Simulation summary

Ca2SnO4 [Pbam], point defect Al_Sn by r2SCAN with HSE06 band edges → unpaired electron number in the q = +3 state 0.00, unpaired electron number in the q = +2 state 1, unpaired electron number in the q = +1 state 0.00, unpaired electron number in the q = 0 state 1, unpaired electron number in the q = -1 state 0.00
YbPdAl (001) surface [Pnma], Yb termination above Pd by r²SCAN → work function 3.00 eV
Heusler Fe2VSn (110) surface, Fe2VSn termination above Fe2VSn by r²SCAN → Fe magnetic moment (topmost sites, within atomic spheres) 2.74 μ_B
Sc0.5Y0.5B12 [Fm-3m], random alloy by r²SCAN → heat of formation -0.24 eV atom⁻¹
In(SeH)Se [Pc] by HSE06 → theoretical band gap of the monolayer 1.89 eV
monoclinic ZrO2, Y_Zr–H_i pair by HSE06 (remark: the host may rearrange around Y_Zr(+1)) → complex binding energy for Fermi level at the host's own trapped hole's level (> 0 is attractive) 0.08 eV
Sb0.533Bi1.467Te3 [R-3m], random solid solution by r2SCAN+rVV10 → mean nearest-neighbor Bi–Te bond distance 3.15 Å, mean nearest-neighbor Sb–Te bond distance 3.10 Å
ZnAlON (010) surface [Pmc21], O termination above Al, from the bulk band edges by r²SCAN → E_vac − E_CBM 3.21 eV
Bi2O2Se [I4/mmm], point defect V_O^{0}, O-rich conditions by r²SCAN → E_f (unrelaxed) 3.65 eV, Δμ_tot 0.0 μ_B
BaHf2O5 (010) surface [C2/m], BaHf2O5 termination above BaHf2O5 by r²SCAN → surface formation energy 1.10 J/m^2
SrS [Pm-3m], (211) surface, ending in SrS over SrS by r²SCAN → surface formation energy 0.51 J/m^2
Sr3GeO5 [P4/ncc], Li on Sr's site, site 8f at 0.06 0.94 0.25 by r2SCAN with HSE06 band edges (remark: further charges may be stable) → spectral width of the emission at T = 300 K (e⁻ capture, initial q = 0) 0.61 eV